Computed values

When La2Rh5P2 (P4/mmm, tetragonal) is calculated with DFT (r2SCAN), the enthalpy of formation is -1.01 eV atom⁻¹.
We ran r²SCAN+rVV10 on AgICl (C2/m, monoclinic) and found that its density of states at the Fermi energy including spin-orbit interaction is 0.21 per eV per atom.
When NaAg3F6 (Amm2) is calculated with DFT (r2SCAN), the magnetization M is 0.00 μ_B/atom.
When Mg5Au6 (Immm, orthorhombic) is calculated with DFT (r2SCAN), the bulk modulus B0 is 88 GPa.